At the HSE06 level, Zr on Al's site next to interstitial H in α-Al2O3 [R-3c] (charge +1, spin 1/2, about C1 symmetry, nucleus: O with 3 Al at 1.85 to 1.98 Å, 1 Zr at 2.01 Å and 1 H at 2.07 Å, 2.07 Å from the atom with the most spin, mean of 2 alike) (remark: this charge is never the stable one) shows a smallest-magnitude principal value of the ¹⁷O hyperfine tensor of 0.02 MHz, an intermediate-magnitude principal value of the ¹⁷O hyperfine tensor of 0.13 MHz, a principal component of A(¹⁷O) with the largest absolute value of -21.4 MHz and a core spin-polarisation contribution to A<sub>iso</sub>(¹⁷O) of 5.10 MHz.
At the HSE06 level, a tungsten-on-hafnium substitution in HZO [Pc, monoclinic] (polar orthorhombic phase, Hf and Zr in alternate (001) planes, charge +1, spin 1/2, about C1 symmetry, nucleus: O with 1 W at 1.93 Å, 1 Hf at 2.23 Å and 1 Zr at 2.24 Å, 1.93 Å from the atom with the most spin) shows a smallest-magnitude principal value of the ¹⁷O hyperfine tensor of 8.13 MHz, an intermediate-magnitude principal value of the ¹⁷O hyperfine tensor of 10.4 MHz, a principal component of A(¹⁷O) with the largest absolute value of -19.1 MHz and a core spin-polarisation contribution to A<sub>iso</sub>(¹⁷O) of 5.09 MHz.
At the HSE06 level, a cadmium-on-zirconium substitution in monoclinic zirconium dioxide [P2<sub>1</sub>/c, monoclinic] (charge -1, spin 1/2, about C1 symmetry, nucleus: O with 3 Zr at 2.14 to 2.24 Å and 1 Cd at 2.34 Å, 2.68 Å from the atom with the most spin) (remark: this charge is never the stable one) shows a smallest-magnitude principal value of the ¹⁷O hyperfine tensor of 0.48 MHz, an intermediate-magnitude principal value of the ¹⁷O hyperfine tensor of 0.97 MHz, a principal component of A(¹⁷O) with the largest absolute value of -15.9 MHz and a core spin-polarisation contribution to A<sub>iso</sub>(¹⁷O) of 4.59 MHz.
According to HSE06, an aluminum-on-zinc substitution paired with a silver-on-zinc substitution in zinc oxide (charge +1, spin 1/2, about C1 symmetry, nucleus: O with 3 Zn at 1.95 to 1.97 Å and 1 Ag at 2.10 Å, 2.1 Å from the atom with the most spin) has a smallest-magnitude principal value of the ¹⁷O hyperfine tensor of 2.72 MHz, an intermediate-magnitude principal value of the ¹⁷O hyperfine tensor of 2.85 MHz, a principal component of A(¹⁷O) with the largest absolute value of -70.6 MHz and a core spin-polarisation contribution to A<sub>iso</sub>(¹⁷O) of 21.0 MHz.
According to HSE06, a vacancy on the gallium sublattice paired with a calcium-on-gallium substitution in β-gallium(III) oxide [C2/m, monoclinic] (charge -1, spin 1/2, on the Ga site with 4 O at a mean 1.84 Å and the Ga site with 6 O at a mean 2.00 Å, about C1 symmetry, nucleus: O with 3 Ga at 1.83 to 1.95 Å, 2.56 Å from the atom with the most spin) has a smallest-magnitude principal value of the ¹⁷O hyperfine tensor of -1.97 MHz, an intermediate-magnitude principal value of the ¹⁷O hyperfine tensor of -2.06 MHz, a principal component of A(¹⁷O) with the largest absolute value of -8.95 MHz and a core spin-polarisation contribution to A<sub>iso</sub>(¹⁷O) of 1.40 MHz.
At the HSE06 level, a silicon-on-germanium substitution paired with an aluminum-on-germanium substitution in alpha-quartz germania [P3<sub>1</sub>21, trigonal] (charge 0, spin 1/2, about C1 symmetry, nucleus: O with 1 Ge at 1.82 Å and 1 Al at 1.87 Å, with the most spin) (remark: HSE06, which gave the structure, may spread the hole too far) shows a smallest-magnitude principal value of the ¹⁷O hyperfine tensor of 73.7 MHz, an intermediate-magnitude principal value of the ¹⁷O hyperfine tensor of 76.2 MHz, a principal component of A(¹⁷O) with the largest absolute value of -291 MHz and a core spin-polarisation contribution to A<sub>iso</sub>(¹⁷O) of 103 MHz.
According to HSE06, a tin-on-hafnium substitution paired with a magnesium-on-hafnium substitution in monoclinic hafnia (charge -1, spin 1/2, about C1 symmetry, nucleus: O with 3 Hf at 2.03 to 2.16 Å, 2.81 Å from the atom with the most spin) (remark: this charge is never the stable one) has a smallest-magnitude principal value of the ¹⁷O hyperfine tensor of -0.17 MHz, an intermediate-magnitude principal value of the ¹⁷O hyperfine tensor of -0.51 MHz, a principal component of A(¹⁷O) with the largest absolute value of -20.2 MHz and a core spin-polarisation contribution to A<sub>iso</sub>(¹⁷O) of 5.47 MHz.
According to HSE06, a scandium-on-magnesium substitution paired with a scandium-on-magnesium substitution in magnesium oxide (charge 0, spin 1, about D2h symmetry, nucleus: O with 6 Mg at 2.08 to 2.11 Å, 4.7 Å from the atom with the most spin, mean of 2 alike) has a smallest-magnitude principal value of the ¹⁷O hyperfine tensor of -0.88 MHz, an intermediate-magnitude principal value of the ¹⁷O hyperfine tensor of -0.89 MHz, a principal component of A(¹⁷O) with the largest absolute value of -1.28 MHz and a core spin-polarisation contribution to A<sub>iso</sub>(¹⁷O) of 0.02 MHz.